First-principles data

crystal; symmetry; system; functional; remark; highest phonon wavenumber at q = 0 (without LO–TO splitting) [1/cm]
PbZnSe₂; R3̄m; -3.6% biaxial strain in the (0001) plane; SevenNet-l3i5 (machine-learned potential); without LO-TO splitting; 151